First-principles data

hybrid DFT (HSE06) gives a Cu atom occupying a Si lattice site in 3C-carborundum (No. 216) (3C polytype, charge -2, spin 1/2, about C1 symmetry, nucleus: C with 3 Si at 1.80 to 1.83 Å and 1 Cu at 2.03 Å, 2.03 Å from the atom with the most spin) a smallest-magnitude principal value of the ¹³C hyperfine tensor of 8.97 MHz, a ¹³C hyperfine tensor eigenvalue with the second-largest absolute value of 9.87 MHz, a largest-magnitude principal component of the carbon-13 HFC tensor of 32.8 MHz and a core-polarization contribution to the ¹³C isotropic hyperfine coupling constant of -8.09 MHz.